DFT results

Q: What does r2SCAN give for Ti2IrGa8 in P4/mmm?
A: The total magnetic moment per atom is 0.00 Bohr magnetons per atom.

Q: What does r2SCAN+rVV10 give for MgTe2Zn in I-42d, #122?
A: The total magnetic moment per atom is 0.00 Bohr magnetons per atom.